Relaxed structures from a DFT study of the reaction SiH3N(CH3)2* → SiH2N(CH3)2* + H* on Ru/Si-terminated CsCl-type RuSi(110) precovered with 12.3 F per nm²

They can include metastable forms and reference structures, such as a clean host or a free molecule. Learned potentials proposed many of the starting structures, and made any amorphous part.

A slab (F12Ru32Si32), relaxed in rev-vdW-DF2 with the first 32 atoms held:
76
Lattice="10.1525 0 0 -3.3842 9.5719 0 0 0 25" pbc="T T F"
Ru 0.846 1.196 6
Si 3.384 1.196 6
Ru 5.922 1.196 6
Si 8.46 1.196 6
Si 0 3.59 6
Ru 2.538 3.59 6
Si 5.076 3.59 6
Ru 7.614 3.59 6
Ru -0.846 5.982 6
Si 1.692 5.982 6
Ru 4.23 5.982 6
Si 6.768 5.982 6
Si -1.692 8.375 6
Ru 0.846 8.375 6
Si 3.384 8.375 6
Ru 5.922 8.375 6
Si 0 0 8.072
Ru 2.538 0 8.072
Si 5.076 0 8.072
Ru 7.614 0 8.072
Ru -0.846 2.393 8.072
Si 1.692 2.393 8.072
Ru 4.23 2.393 8.072
Si 6.768 2.393 8.072
Si -1.692 4.786 8.072
Ru 0.846 4.786 8.072
Si 3.384 4.786 8.072
Ru 5.922 4.786 8.072
Ru -2.538 7.179 8.072
Si 0 7.179 8.072
Ru 2.538 7.179 8.072
Si 5.076 7.179 8.072
Ru 0.863 1.182 9.933
Ru 2.533 3.616 9.958
Ru -0.833 5.96 10.05
Ru 4.214 6.005 10.027
Ru 5.934 8.383 10.026
Ru 5.977 1.277 10.051
Si 5.036 3.622 10.12
Ru 0.854 8.452 10.1
Si 8.51 1.131 10.165
Si 3.38 1.244 10.188
Si 0.053 3.525 10.173
Ru 7.699 3.605 10.196
Si 1.663 5.975 10.25
Si 3.383 8.325 10.156
Si -1.675 8.365 10.158
Si 6.706 6.041 10.252
Ru 2.27 0.194 12.035
Ru 4.103 2.559 12.03
Ru -0.665 2.185 12.068
Si 6.939 2.238 12.119
Ru 0.989 4.57 12.111
Ru 5.876 4.778 12.082
Ru -2.528 7.249 12.122
Ru 4.142 9.457 12.051
Si -1.597 4.836 12.197
Ru 2.396 7.11 12.188
Si 3.521 4.882 12.734
Si 6.586 9.41 12.724
Si 1.781 2.411 12.838
Si 1.118 9.056 12.752
Si 5.794 6.676 13.499
F 5.648 0.35 13.606
F 6.513 2.737 13.64
F 4.394 7.661 13.608
F 8.463 4.394 13.777
F -0.694 6.858 13.923
Si 0.925 6.551 14.011
F -0.001 9.218 14.006
F 3.525 4.887 14.378
F 0.81 4.953 14.397
F 6.421 9.493 14.353
F 1.718 2.348 14.454
F 6.046 6.466 15.058
F 1.391 7.184 15.396
